Compound & Space group & System & Method & Result \\
\hline
Ge2SeTe & Cm & - & SevenNet-0 (machine-learned potential) & volume 26.6 Å^3/atom \\
CaSnS2 & P4/nmm & started as P21/m & PBEsol & incompressibility 60 GPa \\
elpasolite CoKCs$_2$F$_6$ & - & - & LDA+U & density of electronic states g(E) within roughly 0.2 eV on either side of the Fermi level 0.827 states/eV per atom; spin polarization near the Fermi level -100 %; largest local spin magnetic moment μ$_{spin}$ 3.194 Bohr magnetons \\
Zr2W2N3 & C2/m & -1.6% uniaxial strain along [100] & r²SCAN+SOC & density of electronic states g(E) within roughly 0.2 eV on either side of the Fermi level 0.249 states/eV per atom \\